* Ir_Ru in a-Ru₇₀Ta₃₀, unweighted average over sites: DFT (r2SCAN) (remark: this method missed its lab check; a learned potential made the glass; sites were chosen for an easy hop of the host's atom) activation energy offset from ruthenium self-diffusion by vacancy hopping (migration energy difference minus vacancy binding energy) -0.01 eV
* Ag_Ru in a-Ru₅₀Ta₅₀, unweighted average over sites: RPBE on r2SCAN geometries (remark: the same calculation in r2SCAN missed its lab check; a learned potential made the glass; only 1 site gave a value; sites were chosen for an easy hop of the host's atom) activation energy offset from ruthenium self-diffusion by vacancy hopping (migration energy difference minus vacancy binding energy) -0.65 eV